DFT results

Formula & Space group & System & Method & Result \\
\hline
CdHgZn2S4 & P3m1 & -1% biaxial strain in the (0001) plane & Stillinger-Weber (force field) & energy relative to the unstrained cell 2.029 meV/atom; mean in-plane stress, positive in tension -1.458 GPa \\
beta-tridymite SiO$_{2}$ & - & -2% (11$\bar{2}$0) biaxial strain & BKS (force field) & energy relative to the unstrained cell 10.01 meV/atom; mean in-plane stress, positive in tension -4.657 GPa \\
wurtzite BeO & #186 & under uniaxial strain of +1.6% in the [0001] direction, other dimensions fixed & PET-OMAD-S+D3(BJ) (machine-learned potential) & energy relative to the unstrained cell 2.653 meV/atom; uniaxial stress, positive in tension 7.701 GPa \\
CoNi$_{3}$Al$_{4}$ & #229 & +0.5% (001) biaxial strain & SevenNet-0 (machine-learned potential) & energy relative to the unstrained cell 0.181 meV/atom; mean in-plane stress, positive in tension 0.493 GPa \\
cubic CdTe & - & under uniaxial strain of +1% in the [111] direction, other dimensions fixed & PBE & energy relative to the unstrained cell 0.689 meV/atom; uniaxial stress, positive in tension 0.596 GPa \\
NbP & #109 & +1.5% (100) biaxial strain & PET-MAD-S 1.6 (machine-learned potential) & energy relative to the unstrained cell 6.272 meV/atom; mean in-plane stress, positive in tension 4.116 GPa \\
In$_{2}$Te$_{3}$ & - & sheet, isotropic in-plane strain of +2.25% & SevenNet-0 (machine-learned potential) & energy relative to the unstrained cell 5.528 meV/atom; mean in-plane stress, positive in tension 1.172 N/m \\
YSc$_{4}$N$_{5}$ & #71 & -2% (100) biaxial strain & PET-MAD-S 1.6 (machine-learned potential) & energy relative to the unstrained cell 13.54 meV/atom; mean in-plane stress, positive in tension -9.396 GPa \\